Simulation summary

We ran r²SCAN on a LaMgY(100) slab [#107] (thickness t = 9.4 Å) and found that its electron work function is 2.95 eV. When a Co₅Cu₂(11-20) slab [#166] (thickness t = 6.2 Å) is calculated with r²SCAN, the electron work function is 4.47 eV. When an AuCu₂Zn(110) slab [#25] (thickness t = 4.3 Å) is calculated with HSE12s (remark: doubtful), the electron work function is 4.53 eV. When an ordered ScSe₀.₅S₀.₅(11-20) slab [#160] (thickness t = 9.1 Å) is calculated with mTASK, the electron work function is 2.17 eV. When a Ru₄VZr₅(110) slab [#123] (thickness t = 9.1 Å) is calculated with HSE06 (remark: doubtful), the electron work function is 4.21 eV. We ran OFR2 on an Ir₄Mg(110) slab [#87] (thickness t = 4.3 Å) and found that its electron work function is 4.71 eV. We ran BEEF-vdW on a GaRh₂SiY(100) slab [#129] (thickness t = 6.1 Å) and found that its electron work function is 4.31 eV. When an ordered YGa₀.₂Al₀.₈(110) slab [#123] (thickness t = 10.1 Å) is calculated with PBEsol, the electron work function is 3.35 eV.